| Formula | Method | Remark | RPA formation energy [eV/atom] |
|---|---|---|---|
| K2NiF4-type Ba₂ZrO₄ | the RPA on formation and cohesion (on PBEsol's orbitals) | from hcp Zr | -3.35 |